Task: estimate the PBEsol result for Pd<sub>3</sub>Mg [No. 139] (remark: doubtful: the average over energy may be far from the value at the Fermi level itself, and can even change the other way).
Answer: density of states within about 0.2 eV of the Fermi level 0.710 states/eV per atom

Task: estimate the SevenNet-l3i5 (machine-learned potential) result for Ba9Te2SeC9 [P-62m].
Answer: shear modulus (Hill average) 11.05 GPa, Young's modulus (Hill average) 29.67 GPa, elastic constant C11 56.18 GPa, elastic constant C12 45.17 GPa, elastic constant C13 8.76 GPa and elastic constant C33 53.31 GPa

Task: estimate the PBEsol+D3 result for ZnSiO<sub>3</sub> [No. 155].
Answer: calculated smallest direct gap 3.601 eV

Q: What does PBEsol give for SnGe<sub>2</sub>Si<sub>5</sub> [No. 25] (remark: doubtful: the gap is so narrow that the bands may be inverted)?
A: The mean electron effective mass is 0.27 m_e.

Task: estimate the MACE-MPA-0 (machine-learned potential) result for IrSbTe [No. 31] (remark: without LO-TO splitting).
Answer: highest zone-center phonon frequency 204 cm-1

Task: estimate the SOGGA result for MnAlGe [No. 59] (spins up-up-down-down) (remark: doubtful: it includes the strain energy of another functional's geometry).
Answer: energy relative to the parallel start 68.88 meV per Mn atom

Task: estimate the HSE06 result for Fr2KAlCl6 [Fm-3m].
Answer: lattice constant a 10.78 Å, density 3.842 g/cm³ and mean distance to the nearest neighbour 2.707 Å

Task: estimate the PBEsol result for Al2Ga2Sb3As [P3m1].
Answer: bulk modulus 56 GPa

Task: estimate the LAK result for Cu<sub>3</sub>Sn [No. 194] (remark: doubtful).
Answer: density of states within about 0.2 eV of the Fermi level 0.283 states/eV per atom

Task: estimate the r2SCAN result for LuNb<sub>2</sub>Al<sub>4</sub> [No. 139] (+1% biaxial strain in the (001) plane).
Answer: volume 18.4 Å³/atom

Q: What does HSE03 give for Sn2As2Se5 [P-3m1]?
A: The calculated smallest direct gap is 0.512 eV.

Task: estimate the M11 result for C<sub>4</sub>H<sub>11</sub>NO<sub>2</sub>Te [No. 31].
Answer: calculated band gap 9.00 eV

Task: estimate the PBEsol result for Cs<sub>2</sub>PbZn<sub>2</sub>S<sub>4</sub> [No. 12] (-0.8% biaxial strain in the (001) plane).
Answer: calculated smallest direct gap 1.818 eV

Q: What does r2SCAN give for Sr2Zn2InGa5 [C2]?
A: The formation energy is -0.44 eV/atom.

Task: estimate the PBEsol result for Ba<sub>5</sub>Hg [No. 12].
Answer: elastic Debye temperature 116.0 K

Q: What does r2SCAN give for Sc<sub>3</sub>InGa<sub>2</sub>N<sub>6</sub> [No. 38]?
A: The lattice constant a is 4.490 Å, the lattice constant b is 4.508 Å, the lattice constant c is 13.15 Å, the density is 5.903 g/cm³ and the mean distance to the nearest neighbour is 2.131 Å.